First-principles data

Within r2SCAN meta-GGA, La4Ir2Ag5 (space group P2/m) is found to have a minimum Ag–Ag interatomic distance of 2.77 angstrom, a minimum Ir–Ag interatomic distance of 2.81 angstrom and a minimum La–Ir interatomic distance of 2.82 angstrom.
GeW6O18 (space group Amm2) was studied in r2SCAN+U, where its minimum W–O interatomic distance equals 1.78 angstrom and its minimum Ge–O interatomic distance equals 1.84 angstrom.
Ba4IrIn (space group C2/c) was studied in r2SCAN meta-GGA, where its minimum Ba–Ir interatomic distance equals 3.10 angstrom and its minimum Ba–In interatomic distance equals 3.65 angstrom.
Within r2SCAN+rVV10, La6InBi2Te3 (space group C2/m) is found to have a minimum La–In interatomic distance of 3.21 angstrom, a minimum La–Bi interatomic distance of 3.25 angstrom and a minimum La–Te interatomic distance of 3.28 angstrom.
Ba6Si2Bi (space group Immm) was studied in r2SCAN meta-GGA, where its minimum Si–Si interatomic distance equals 2.46 angstrom, its minimum Ba–Si interatomic distance equals 3.31 angstrom and its minimum Ba–Bi interatomic distance equals 3.63 angstrom.
Within r2SCAN+rVV10, C6H10N2O4 (space group Ibam) is found to have a minimum H–N interatomic distance of 1.03 angstrom, a minimum C–H interatomic distance of 1.08 angstrom and a minimum C–O interatomic distance of 1.26 angstrom.
CoPO4 (space group Pca21) was studied in r2SCAN+U, where its minimum P–O interatomic distance equals 1.53 angstrom and its minimum Co–O interatomic distance equals 1.83 angstrom.
Within r2SCAN+rVV10, C13H13FO4S (space group P-1) is found to have a minimum C–H interatomic distance of 1.08 angstrom, a minimum C–O interatomic distance of 1.21 angstrom, a minimum C–F interatomic distance of 1.35 angstrom, a minimum C–C interatomic distance of 1.36 angstrom and a minimum O–S interatomic distance of 1.51 angstrom.
FeRh2Cu (space group Fm-3m) was studied in r2SCAN meta-GGA, where its minimum Fe–Rh interatomic distance equals 2.56 angstrom and its minimum Rh–Cu interatomic distance equals 2.56 angstrom.
Within r2SCAN meta-GGA, MgAg2In (space group Fm-3m) is found to have a minimum Ag–In interatomic distance of 2.90 angstrom and a minimum Mg–Ag interatomic distance of 2.90 angstrom.
CaEuPBr (space group R3m) was studied in r2SCAN+rVV10, where its minimum Ca–P interatomic distance equals 2.84 angstrom, its minimum Eu–P interatomic distance equals 2.90 angstrom and its minimum Ca–Br interatomic distance equals 3.17 angstrom.
Within r2SCAN meta-GGA, Cr2MnNi9 (space group P4/mmm) is found to have a minimum Cr–Ni interatomic distance of 2.49 angstrom, a minimum Ni–Ni interatomic distance of 2.49 angstrom and a minimum Mn–Ni interatomic distance of 2.50 angstrom.